DFT results

Crystal & Space group & System & Functional & Remark & Result \\
\hline
nickel monosilicide (NiSi) & Pnma & random distribution of Zr on the Si sublattice, 3.1 per 100 lattice sites, or 6% of the Si sites, atoms at rest, averaged over directions & PBEsol + Kubo-Greenwood & many defects may have changed form on relaxing & residual electrical resistivity 76.9 μΩ-cm; residual electrical resistivity normalized by defect concentration 25 μΩ cm per % of sites \\
NiAl & Pm-3m & randomly placed Ge atoms on Al sites, 11.8 per 100 lattice sites, or 24% of the Al sites, atoms at rest, averaged over directions & PBEsol + Kubo-Greenwood & - & residual electrical resistivity 6.6 μΩ-cm; residual electrical resistivity normalized by defect concentration 0.56 μΩ cm per % of sites \\
aluminium (Al) & Fm-3m & random distribution of Nb on the Al sublattice, 12.0 per 100 lattice sites, atoms at rest, averaged over directions & r2SCAN + Kubo-Greenwood on PBEsol geometries & - & residual electrical resistivity 82.3 μΩ-cm; residual electrical resistivity normalized by defect concentration 6.8 μΩ cm per % of sites \\
copper (Cu) & Fm-3m & random distribution of Ru on the Cu sublattice, 12.0 per 100 lattice sites, atoms at rest, averaged over directions & LDA + Kubo-Greenwood on PBEsol geometries & - & residual electrical resistivity 109 μΩ-cm; residual electrical resistivity normalized by defect concentration 9.1 μΩ cm per % of sites \\
metallic rhodium (Rh) & Fm-3m & random distribution of As on the Rh sublattice, 2.9 per 100 lattice sites, atoms at rest, averaged over directions & LDA + Kubo-Greenwood on PBEsol geometries & - & residual electrical resistivity 11.5 μΩ-cm; residual electrical resistivity normalized by defect concentration 4.0 μΩ cm per % of sites \\
molybdenum (Mo) & Im-3m & random distribution of Ge on the Mo sublattice, 6.0 per 100 lattice sites, atoms at rest, averaged over directions & PBEsol + Kubo-Greenwood & - & residual electrical resistivity 44.3 μΩ-cm; residual electrical resistivity normalized by defect concentration 7.4 μΩ cm per % of sites \\
tantalum metal (Ta) & Im-3m & random distribution of Rh on the Ta sublattice, 12.0 per 100 lattice sites, atoms at rest, averaged over directions & r2SCAN + Kubo-Greenwood on PBEsol geometries & - & residual electrical resistivity 34.7 μΩ-cm; residual electrical resistivity normalized by defect concentration 2.9 μΩ cm per % of sites \\
amorphous Co20Si80 & - & melt-quenched, begun with parallel moments, atoms at rest, two spin channels in parallel & r2SCAN + Kubo-Greenwood on PBEsol geometries & the same calculation in PBEsol missed its lab check on glasses; spin mixing could raise it; such Si-rich glasses come out far too low; not fully relaxed; this functional tends to overestimate metals' moments; a learned potential made the glass & residual electrical resistivity 227 μΩ-cm \\
lutetium monosilicide (LuSi) & Cmcm & random distribution of Lu on the Si sublattice, 6.2 per 100 lattice sites, or 12% of the Si sites, atoms at rest, averaged over directions & LDA + Kubo-Greenwood on PBEsol geometries & many defects may have changed form on relaxing; a cell changed shape, which a film might not allow & residual electrical resistivity 161 μΩ-cm; residual electrical resistivity normalized by defect concentration 26 μΩ cm per % of sites \\